Calculated properties

crystal	space group	case	theory	result
fluorite-type nickel disilicide	-	-	DFT (PBEsol)	density of states within about 0.2 eV of the Fermi level 0.294 states/eV per atom; mean Fermi velocity 6.676 10⁵ m/s; shear modulus (Hill average) 52.16 GPa; Young's modulus (Hill average) 141.0 GPa; elastic constant C11 198.2 GPa; elastic constant C12 138.3 GPa
Sc2Hf5ZrN2	Amm2	-	DFT (PBEsol)	density of states within about 0.2 eV of the Fermi level 0.615 states/eV per atom
ReSeTe	-	two-dimensional (2D) nanosheet	vdW-DF	density of states within about 0.2 eV of the Fermi level 0.838 states/eV per atom; mean in-plane Young's modulus of the sheet 14.72 N/m
MoReS3Se	-	two-dimensional (2D) nanosheet, +1.5% uniaxial strain along a shortest lattice vector	DFT (LDA)	density of states within about 0.2 eV of the Fermi level 0.513 states/eV per atom
Fe7Co	Im-3m	-3% uniaxial strain along [110], other dimensions held	DFT (PBE)	density of states within about 0.2 eV of the Fermi level 0.793 states/eV per atom; spin polarisation near the Fermi level 25.30 %; largest spin moment on one atom 2.396 μB; uniaxial stress, positive in tension -10.11 GPa
PdNiGe2	P2_1/m	+4.5% biaxial strain in the (010) plane	DFT (PBE)	density of states within about 0.2 eV of the Fermi level 0.369 states/eV per atom; energy relative to the unstrained cell 15.31 meV/atom; mean in-plane stress, positive in tension 3.778 GPa
cesium trichlorotitanate(III)	P6_3/mmc	-0.5% biaxial strain in the (0001) plane	vdW-DF-cx	density of states within about 0.2 eV of the Fermi level 0.542 states/eV per atom; spin polarisation near the Fermi level 87.97 %
HfWN2	P-6m2	+3% uniaxial strain along [1-100], other dimensions held	DFT (r2SCAN)	density of states within about 0.2 eV of the Fermi level 0.322 states/eV per atom; energy relative to the unstrained cell 11.04 meV/atom; uniaxial stress, positive in tension 10.46 GPa